Calculated properties

HSE06 on r2SCAN+rVV10 geometries run on a free-standing (-101) film of 8 cation layers cut from monoclinic (P21/c) HfO2, bare (remark: not checked against measurements) finished: surface energy (mean of both faces) = 1.47 J/m², energy relative to the bulk monoclinic (P21/c) phase = 397.1 meV per cation, magnitude of the difference between its faces' vacuum levels = 0.01 eV
one-shot HSE06 on r2SCAN+rVV10 orbitals and geometries run on a free-standing (110) film of 4 cation layers cut from non-polar orthorhombic (Pbcn) ZrO2, indexed on a 5.0 × 5.6 × 5.2 Å cell, with 2 H2O taken up on each face per 39 Å² cell (remark: the same calculation in r2SCAN+rVV10 missed its lab check; the Pbcn crystal isn't quite a minimum; it may have no barrier to the lower form; only metastable) finished: surface energy (mean of both faces, relative to the crystal and free H2O at 0 K) = 0.08 J/m², energy change from the bare film (per H2O taken up, negative if favorable) = -1.653 eV
one-shot HSE06 on r2SCAN+rVV10 orbitals and geometries run on slab model of the tetragonal Hf₀.₅Zr₀.₅O₂ (101) surface (P42/nmc, free-standing, 2 cation layers), indices defined for lattice constants 3.6, 3.6, 5.2 Å, hafnium and zirconium occupying alternate planes, nothing adsorbed (remark: not checked against measurements) finished: surface energy (mean of both faces) = 1.12 J/m², energy relative to the bulk monoclinic (P21/c) phase = 915.8 meV per cation, energy of the crystal that it was cut from relative to the bulk monoclinic (P21/c) phase = 125.9 meV per cation